Calculated properties

Crystal; Symmetry; System; Theory; Remark; Result
Hf3TiO8; C2/m; -; RS-DDH; -; calculated band gap E_g 4.50 eV
monoclinic TaNb2N3 (tantalum niobium nitride); Cm, #8; -; BEEF-vdW; -; formation energy -1.09 eV per atom
orthorhombic CdHgS2 (cadmium mercury sulfide); Pmc2_1, #26; fixed MgHgS2 cell; DFT-r2SCAN; -; "mean distance to the closest neighbouring atom 2.501 Å; Cd-site bond length averaged over the 4 nearest neighbours 2.497 Å"
orthorhombic intermetallic Pd5Ag3; Cmmm, #65; -; DFT-PBEsol; -; density of states within about 0.2 eV of the Fermi energy 0.832 states/eV per atom
CsLiSnBr4Cl2; C2; -3% biaxial strain in the (001) plane; DFT-HSE06; -; atomic volume 35.3 Å³/atom
cubic Hf4GeSn3; P-43m, #215; fixed Pb4GeSn3 cell; DFT-PBEsol; -; lowest zone-centre optic mode frequency (negative when imaginary) 31.03 1/cm
cubic intermetallic CaPdCu4; F-43m, #216; -; DFT-PBEsol; -; B_0 118 GPa
trigonal intermetallic RuNiCu; P3m1, #156; -; DFT-PBEsol; without LO-TO splitting; highest optical phonon frequency at Γ 276 1/cm